Simulation summary

Crystal	Case	Theory	Remark	Result
non-crystalline Si3N4 with 4.3 surface NH2 and 4.3 surface NH per square nanometer	tricarbonyl(trimethylenemethane)ruthenium adsorbed on a full inhibitor layer of dichlorodimethylsilane (bound by SiMe2Cl2 + H* → SiC2H6Cl* + HCl; 2.6 per nm²), less one molecule per cell,, slab cell with a surface area of 1.16 nm²	transition-state theory on optB88-vdW//r2SCAN+rVV10	not checked against measurements; one patch of a glass that a learned potential made; the slab has a lower form; with estimated vibrations	Arrhenius activation energy of molecular desorption at 250 °C 0.68 eV; log10 of the rate constant for non-dissociative desorption in s⁻¹ at 150 °C 9.4; log10 of the rate constant for non-dissociative desorption in s⁻¹ at 250 °C 11.0; log10 of the rate constant for non-dissociative desorption in s⁻¹ at 350 °C 12.0
a-SiO2 (4.1 OH/nm²)	MoCl5 adsorbed on a full inhibitor layer of HCOOH (bound by HCOOH + OH* → CHO2* + H2O; 4.1 per nm²), less one molecule per cell,, slab cell with a surface area of 1.45 nm²	transition-state theory on optB88-vdW//r2SCAN+rVV10	not checked against measurements; one patch of a glass that a learned potential made; the slab has a lower form; with estimated vibrations	Arrhenius activation energy of molecular desorption at 400 °C 1.05 eV; log10 of the rate constant for non-dissociative desorption in s⁻¹ at 250 °C 8.0; log10 of the rate constant for non-dissociative desorption in s⁻¹ at 400 °C 10.2; log10 of the rate constant for non-dissociative desorption in s⁻¹ at 550 °C 11.6
amorphous Al2O3 with 7.2 OH per nm²	MoCl5 adsorbed on a full inhibitor layer of methanesulfonic acid (bound by MeSO3H + OH* → CH3SO3* + H2O; 3.6 per nm²), less one molecule per cell,, 1.11 nm² cell	transition-state theory on r2SCAN+rVV10	not checked against measurements; one patch of a glass that a learned potential made; the adsorbed precursor has a lower state, perhaps behind a barrier; the slab has a lower form; with estimated vibrations	Arrhenius activation energy of molecular desorption at 400 °C 1.12 eV; log10 of the frequency factor for molecular desorption in s⁻¹ at 400 °C 17.4; log10 of the rate constant for non-dissociative desorption in s⁻¹ at 250 °C 6.5; log10 of the rate constant for non-dissociative desorption in s⁻¹ at 400 °C 9.0; log10 of the rate constant for non-dissociative desorption in s⁻¹ at 550 °C 10.5
pristine Mo(110)	HfCl4 adsorbed on a full inhibitor layer of bis(dimethylamino)dimethylsilane (bound by SiMe2(NMe2)2 → SiC6H17N2* + ½ H2; 2.0 per nm²), less one molecule per cell,, slab cell with a surface area of 1.54 nm²	transition-state theory on optB88-vdW//r2SCAN+rVV10	not checked against measurements; with estimated vibrations	Arrhenius activation energy of molecular desorption at 250 °C 2.64 eV; log10 of the rate constant for non-dissociative desorption in s⁻¹ at 150 °C -14.3; log10 of the rate constant for non-dissociative desorption in s⁻¹ at 250 °C -8.3; log10 of the rate constant for non-dissociative desorption in s⁻¹ at 350 °C -4.2
a-HfO2 (6.7 OH/nm²)	tetrakis(dimethylamido)hafnium adsorbed on a full inhibitor layer of (dimethylamino)trimethylsilane (bound by SiMe3(NMe2) + H* → SiC3H9* + C2H7N; 2.5 per nm²), slab cell with a surface area of 1.19 nm²	transition-state theory on rev-vdW-DF2//r2SCAN+rVV10	not checked against measurements; one patch of a glass that a learned potential made; with estimated vibrations	Arrhenius activation energy of molecular desorption at 250 °C 0.64 eV; log10 of the rate constant for non-dissociative desorption in s⁻¹ at 150 °C 11.4; log10 of the rate constant for non-dissociative desorption in s⁻¹ at 250 °C 12.9
bare TiN(100)	MoOF4 adsorbed on a full inhibitor layer of bis(dimethylamino)dimethylsilane (bound by SiMe2(NMe2)2 → SiC4H12N* + C2H6N*; 1.1 per nm²), less one molecule per cell,, 1.78 nm² cell	transition-state theory on r2SCAN+rVV10	not checked against measurements; its electronic state is in doubt; with estimated vibrations	Arrhenius activation energy of molecular desorption at 400 °C 5.39 eV; log10 of the frequency factor for molecular desorption in s⁻¹ at 400 °C 18.4; log10 of the rate constant for non-dissociative desorption in s⁻¹ at 250 °C -33.6; log10 of the rate constant for non-dissociative desorption in s⁻¹ at 400 °C -22.0; log10 of the rate constant for non-dissociative desorption in s⁻¹ at 550 °C -14.6
pristine Cu(111)	RuO4 adsorbed on a full inhibitor layer of acetic acid (bound by AcOH → C2H3O2* + ½ H2; 6.7 per nm²), less one molecule per cell,, slab cell with a surface area of 1.48 nm²	transition-state theory on r2SCAN+rVV10	not checked against measurements; the inhibitors move aside, over an unknown barrier; with estimated vibrations	Arrhenius activation energy of molecular desorption at 250 °C 2.44 eV; log10 of the frequency factor for molecular desorption in s⁻¹ at 250 °C 17.0; log10 of the rate constant for non-dissociative desorption in s⁻¹ at 150 °C -12.0; log10 of the rate constant for non-dissociative desorption in s⁻¹ at 250 °C -6.5; log10 of the rate constant for non-dissociative desorption in s⁻¹ at 350 °C -2.7
amorphous Ta2O5 (4.7 OH/nm²) after the reaction Mo(CO)6 → Mo(CO)5* + CO	H2 adsorbed, slab cell with a surface area of 1.27 nm²	transition-state theory on HSE06-D3(BJ)//r2SCAN+rVV10	not checked against measurements; one patch of a glass that a learned potential made; the slab has a lower form	Arrhenius activation energy of molecular desorption at 250 °C 0.05 eV; log10 of the rate constant for non-dissociative desorption in s⁻¹ at 150 °C 12.0; log10 of the rate constant for non-dissociative desorption in s⁻¹ at 250 °C 12.2; log10 of the rate constant for non-dissociative desorption in s⁻¹ at 350 °C 12.2; log10 of the rate constant for non-dissociative desorption in s⁻¹ at 450 °C 12.3
amorphous WO3 with 4.1 OH per nm² (a model of tungsten's native oxide)	(ethylcyclopentadienyl)(pyrrolyl)ruthenium adsorbed, 1.46 nm² cell	transition-state theory on HSE06-D3(BJ)//r2SCAN+rVV10	not checked against measurements; one patch of a glass that a learned potential made	Arrhenius activation energy of molecular desorption at 250 °C 1.46 eV; log10 of the rate constant for non-dissociative desorption in s⁻¹ at 150 °C 1.3; log10 of the rate constant for non-dissociative desorption in s⁻¹ at 250 °C 4.6; log10 of the rate constant for non-dissociative desorption in s⁻¹ at 350 °C 6.9; log10 of the rate constant for non-dissociative desorption in s⁻¹ at 450 °C 8.5
bare W(110)	tetraisopropoxohafnium adsorbed, 1.48 nm² cell	transition-state theory on optB88-vdW//r2SCAN+rVV10	not checked against measurements	Arrhenius activation energy of molecular desorption at 250 °C 3.57 eV; log10 of the rate constant for non-dissociative desorption in s⁻¹ at 150 °C -19.6; log10 of the rate constant for non-dissociative desorption in s⁻¹ at 250 °C -11.4; log10 of the rate constant for non-dissociative desorption in s⁻¹ at 350 °C -5.9; log10 of the rate constant for non-dissociative desorption in s⁻¹ at 450 °C -2.0
bare C54-TiSi2(001)	tetrakis(dimethylamido)hafnium adsorbed on a full inhibitor layer of butanal (bound by butanal → C4H7O* + H*; 3.8 per nm²), less one molecule per cell,, 1.57 nm² cell	transition-state theory on r2SCAN+rVV10	not checked against measurements; the inhibitors move aside, over an unknown barrier; the slab has a lower form; with estimated vibrations	Arrhenius activation energy of molecular desorption at 250 °C 1.02 eV; log10 of the frequency factor for molecular desorption in s⁻¹ at 250 °C 19.1; log10 of the rate constant for non-dissociative desorption in s⁻¹ at 150 °C 7.0; log10 of the rate constant for non-dissociative desorption in s⁻¹ at 250 °C 9.3; log10 of the rate constant for non-dissociative desorption in s⁻¹ at 350 °C 10.9
pristine Co(0001)	MoCl5 adsorbed on a full inhibitor layer of acetic acid (bound by AcOH → C2H3O2* + ½ H2; 6.8 per nm²), less one molecule per cell,, slab cell with a surface area of 1.47 nm²	transition-state theory on optB88-vdW//r2SCAN+rVV10	not checked against measurements; it binds more strongly between the inhibitors; the adsorbed precursor is ionized, so this holds only at about one per cell; with estimated vibrations	Arrhenius activation energy of molecular desorption at 400 °C 1.58 eV; log10 of the rate constant for non-dissociative desorption in s⁻¹ at 250 °C 1.6; log10 of the rate constant for non-dissociative desorption in s⁻¹ at 400 °C 5.0; log10 of the rate constant for non-dissociative desorption in s⁻¹ at 550 °C 7.2
disordered RuO2 layer on Ru(0001), with 3.8 OH per nm² (a model of ruthenium's native oxide)	pyridine adsorbed, 1.57 nm² cell	transition-state theory on optB88-vdW//r2SCAN+rVV10	not checked against measurements; includes a rearrangement of the surface; its electronic state is in doubt; one patch of a glass that a learned potential made	Arrhenius activation energy of molecular desorption at 250 °C 1.37 eV; log10 of the rate constant for non-dissociative desorption in s⁻¹ at 150 °C 1.0; log10 of the rate constant for non-dissociative desorption in s⁻¹ at 250 °C 4.2; log10 of the rate constant for non-dissociative desorption in s⁻¹ at 350 °C 6.3; log10 of the rate constant for non-dissociative desorption in s⁻¹ at 450 °C 7.7
a-TiO2 (4.1 OH/nm²)	bis(tert-butylimido)bis(dimethylamido)molybdenum adsorbed, slab cell with a surface area of 1.46 nm²	transition-state theory on HSE06-D3(BJ)//r2SCAN+rVV10	not checked against measurements; one patch of a glass that a learned potential made	Arrhenius activation energy of molecular desorption at 250 °C 1.64 eV; log10 of the rate constant for non-dissociative desorption in s⁻¹ at 150 °C 5.0; log10 of the rate constant for non-dissociative desorption in s⁻¹ at 250 °C 8.7; log10 of the rate constant for non-dissociative desorption in s⁻¹ at 350 °C 11.2; log10 of the rate constant for non-dissociative desorption in s⁻¹ at 450 °C 13.0
hydroxylated monoclinic ZrO2(-111) facet bearing 4.5 bridging OH groups per square nanometer	HfCl4 adsorbed on a full inhibitor layer of bis(dimethylamino)dimethylsilane (bound by SiMe2(NMe2)2 + H* → SiC4H12N* + C2H7N; 2.3 per nm²), less one molecule per cell,, slab cell with a surface area of 1.33 nm²	transition-state theory on ωB97M-V//r2SCAN+rVV10	not checked against measurements; with estimated vibrations	Arrhenius activation energy of molecular desorption at 250 °C 3.46 eV; log10 of the rate constant for non-dissociative desorption in s⁻¹ at 150 °C -24.0; log10 of the rate constant for non-dissociative desorption in s⁻¹ at 250 °C -16.1; log10 of the rate constant for non-dissociative desorption in s⁻¹ at 350 °C -10.7
pristine Ru(0001)	(1,3-cyclohexadiene)(p-cymene)ruthenium adsorbed on a full inhibitor layer of acetylacetone (enol) (bound by Hacac → C5H7O2* + ½ H2; 2.5 per nm²), less one molecule per cell,, slab cell with a surface area of 1.57 nm²	transition-state theory on rev-vdW-DF2//r2SCAN+rVV10	not checked against measurements; with estimated vibrations	Arrhenius activation energy of molecular desorption at 250 °C 0.76 eV; log10 of the rate constant for non-dissociative desorption in s⁻¹ at 150 °C 9.8; log10 of the rate constant for non-dissociative desorption in s⁻¹ at 250 °C 11.6; log10 of the rate constant for non-dissociative desorption in s⁻¹ at 350 °C 12.8